First-principles data

| compound | space group | method | result |
|---|---|---|---|
| CaAl2TiO6 | R-3 | PBEsol | modulus of rigidity (Hill average) 70.74 GPa; aggregate Young's modulus Y (VRH) 179.2 GPa; single-crystal elastic constant C11 328.2 GPa; single-crystal elastic constant C12 95.75 GPa; single-crystal elastic constant C13 45.21 GPa |
| ZnGa2SnN4 | I-42m | PET-OMat-S (machine-learned potential) | modulus of rigidity (Hill average) 84.06 GPa; aggregate Young's modulus Y (VRH) 211.5 GPa; single-crystal elastic constant C11 209.9 GPa; single-crystal elastic constant C12 110.6 GPa; single-crystal elastic constant C13 112.7 GPa; single-crystal elastic constant C33 221.7 GPa |
| SrAu | R-3m | PET-MAD-S 1.6 (machine-learned potential) | modulus of rigidity (Hill average) 14.22 GPa; aggregate Young's modulus Y (VRH) 37.31 GPa; single-crystal elastic constant C11 67.05 GPa; single-crystal elastic constant C12 42.06 GPa; single-crystal elastic constant C13 13.74 GPa; single-crystal elastic constant C33 43.44 GPa |
| half-Heusler LaPtBi | F-43m | r2SCAN | modulus of rigidity (Hill average) 35.15 GPa; aggregate Young's modulus Y (VRH) 92.68 GPa; single-crystal elastic constant C11 148.7 GPa; single-crystal elastic constant C12 53.12 GPa; single-crystal elastic constant C44 28.58 GPa; polycrystalline Poisson's ratio ν (Hill average) 0.318 |
| Pb3CdSeTe3 | Amm2 | PET-OMAD-S (machine-learned potential) | modulus of rigidity (Hill average) 13.28 GPa; aggregate Young's modulus Y (VRH) 34.09 GPa; polycrystalline Poisson's ratio ν (Hill average) 0.283; longitudinal sound velocity vl (polycrystalline) 2.358 km/s; polycrystalline shear wave velocity 1.296 km/s; θD^el 136.4 K |
| alpha-AlF3 | - | PBEsol | modulus of rigidity (Hill average) 62.46 GPa; aggregate Young's modulus Y (VRH) 123.5 GPa; single-crystal elastic constant C11 109.8 GPa; single-crystal elastic constant C12 -41.75 GPa; single-crystal elastic constant C13 28.62 GPa; single-crystal elastic constant C33 169.0 GPa |
| TiMo2Al | Ama2 | PET-MAD-S 1.6 (machine-learned potential) | modulus of rigidity (Hill average) 96.37 GPa; aggregate Young's modulus Y (VRH) 244.6 GPa; polycrystalline Poisson's ratio ν (Hill average) 0.269; longitudinal sound velocity vl (polycrystalline) 6.517 km/s; polycrystalline shear wave velocity 3.664 km/s; θD^el 487.6 K |
| CaNbNO2 | P4mm | MACE-MPA-0 (machine-learned potential) | modulus of rigidity (Hill average) 45.87 GPa; aggregate Young's modulus Y (VRH) 119.6 GPa; single-crystal elastic constant C11 206.0 GPa; single-crystal elastic constant C12 59.21 GPa; single-crystal elastic constant C13 83.36 GPa; single-crystal elastic constant C33 100.1 GPa |